Simulation summary

Q: What does r²SCAN+rVV10 give for the (0 1 0) surface of AlTaO4 (aluminum tantalate) (#12)?
A: The surface energy γ is 1.32 J m-2.

Task: estimate the r²SCAN result for an ε-iron monosilicide(1 1 0) slab.
Answer: surface energy γ 2.10 J m-2